Calculated properties

1. gaseous PFCl, name: chlorofluorophosphorus: ωB97M-V without VV10//ωB97X-D3(BJ) μ_tot 0.87 D
2. the gas-phase ion-pair formation e⁻ + ScH(OMe)2 → ScH(OMe)⁺ + OCH3⁻ + e⁻: CCSD(T)//ωB97X-D3(BJ) (remark: not checked against measurements) thermodynamic energy threshold E_thr at 0 K 9.83 eV